Computed values

cubic ScMgAuZn (F-43m, No. 216) was studied in r2SCAN, where its real permittivity ε′ at 633 nm equals -5.0 and its ε_2 at 633 nm equals 8.1. trigonal Ba3Lu2TcO9 (P-3m1, No. 164) was studied in r2SCAN, where its Tc local moment equals 0.55 Bohr magnetons.